With r2SCAN+rVV10, we obtain for a surface Hf atom (bonded to 6 O, and to N of the adsorbate; 1.5 Å below the adsorbate-free surface's top heavy atom; one of 2 alike) beside the adsorbed product of the step O-H* + Ta(NtBu)(NEt2)3 → O-Ta(NtBu)(NEt2)2* + HNEt2 on hydroxylated monoclinic HfO2(-111), with 2.3 terminal OH and 2.3 bridging OH per nm² (coverage 0.76 per nm²) (remark: the product may have lower forms) a shortest Hf–O bond length of 2.05 Å, a maximum Hf–O bond length of 2.22 Å and a bond length between surface Hf and adsorbate N of 2.24 Å.